DFT results

1. RbInIBr (P4/mmm): r2SCAN+rVV10 theoretical direct gap Eg^dir 1.85 eV, theoretical SOC-corrected band gap 1.80 eV
2. RbCaH3 (Pm-3m): GW (G₀W₀@r2SCAN) theoretical direct gap Eg^dir 6.21 eV, Z factor at the valence band edge 0.78, renormalisation factor Z at the conduction-band minimum 0.83, theoretical SOC-corrected band gap 6.20 eV, theoretical direct band gap with SOC 6.20 eV
3. KLiPtBr6 (#149): HSE06 theoretical direct gap Eg^dir 2.76 eV, theoretical SOC-corrected band gap 2.58 eV, theoretical direct band gap with SOC 2.65 eV
4. C16H16F3NO4 (#2): HSE06 theoretical direct gap Eg^dir 3.62 eV, theoretical SOC-corrected band gap 3.60 eV
5. YAg3Cl6 (#148): HSE06 theoretical direct gap Eg^dir 4.57 eV, theoretical SOC-corrected band gap 4.40 eV
6. Tl5NpSe4 (#12): HSE06 theoretical direct gap Eg^dir 1.01 eV
7. RaMnCl5 (Cc): HSE06 theoretical direct gap Eg^dir 2.48 eV, theoretical SOC-corrected band gap 2.45 eV
8. Y2CrSbO7 (#74): HSE06 theoretical direct gap Eg^dir 4.00 eV, theoretical SOC-corrected band gap 3.53 eV
9. Rb3SiF7 (#127): r2SCAN theoretical direct gap Eg^dir 6.82 eV
10. MgMnPa2O8 (#5): HSE06 theoretical direct gap Eg^dir 3.13 eV, theoretical SOC-corrected band gap 3.02 eV
11. SrBi6O4(PO4)4 (#2): HSE06 theoretical direct gap Eg^dir 5.01 eV, theoretical SOC-corrected band gap 4.39 eV, theoretical direct band gap with SOC 4.46 eV
12. Li2PdRh2O6 (C2/m): HSE06 theoretical direct gap Eg^dir 2.00 eV, theoretical SOC-corrected band gap 1.94 eV
13. ternary skutterudite Rh2Ge3Se3: HSE06 theoretical direct gap Eg^dir 0.99 eV, theoretical SOC-corrected band gap 0.96 eV
14. MgV3O4F4 (#6): HSE06 theoretical direct gap Eg^dir 1.83 eV
15. K5NaCl6 (#12): r2SCAN+rVV10 theoretical direct gap Eg^dir 5.76 eV
16. K2ScUSe4 (#10): HSE06 theoretical direct gap Eg^dir 0.74 eV